* V2Mo2O11 [R-3m]: r2SCAN+rVV10 mean V Bader volume 6.2 Å3, mean Mo Bader volume 10.7 Å3, mean O Bader volume 15.4 Å3
* Mg₃AgZn₈ intermetallic [No. 156]: r2SCAN mean Mg Bader volume 6.4 Å3, mean Ag Bader volume 21.3 Å3, mean Zn Bader volume 18.5 Å3
* titanium iron palladium antimonide (Ti₂FePdSb₂) [No. 122]: r2SCAN mean Ti Bader volume 11.4 Å3, mean Fe Bader volume 15.6 Å3, mean Pd Bader volume 21.2 Å3, mean Sb Bader volume 25.2 Å3
* lithium calcium neptunium nitride (LiCa₂NpN₄) [No. 139]: r2SCAN mean Li Bader volume 3.7 Å3, mean Ca Bader volume 11.8 Å3, mean Np Bader volume 14.7 Å3, mean N Bader volume 16.5 Å3
* La₃RuPt₂Sn₃ intermetallic [No. 189]: r2SCAN mean La Bader volume 21.4 Å3, mean Ru Bader volume 21.7 Å3, mean Pt Bader volume 27.6 Å3, mean Sn Bader volume 23.8 Å3
* rhodium diarsenide [No. 58]: r2SCAN mean Rh Bader volume 16.3 Å3, mean As Bader volume 18.2 Å3
* W2Mo [P-3m1]: r2SCAN mean W Bader volume 16.3 Å3, mean Mo Bader volume 14.8 Å3
* C₉H₁₄AgN₃O₅ [No. 2]: r2SCAN+rVV10 mean Ag Bader volume 22.0 Å3, mean C Bader volume 9.1 Å3, mean O Bader volume 16.2 Å3, mean N Bader volume 10.8 Å3, mean H Bader volume 4.7 Å3
* TiS2 [P63/mmc]: r2SCAN+rVV10 mean Ti Bader volume 8.6 Å3, mean S Bader volume 27.4 Å3
* Ag₂Zn₄Al₃ intermetallic [No. 12]: r2SCAN mean Ag Bader volume 19.3 Å3, mean Zn Bader volume 16.4 Å3, mean Al Bader volume 12.5 Å3
* La₂RhAu₃Zn₄ intermetallic [No. 115]: r2SCAN mean La Bader volume 22.2 Å3, mean Rh Bader volume 20.7 Å3, mean Au Bader volume 25.4 Å3, mean Zn Bader volume 14.7 Å3
* V₄Mo₅Cr intermetallic [No. 123]: r2SCAN mean V Bader volume 10.7 Å3, mean Mo Bader volume 17.4 Å3, mean Cr Bader volume 11.6 Å3